Crystal	Symmetry	Method	Theoretical E_g [eV]
MgZnC	P-43m	DFT-HSE06	1.8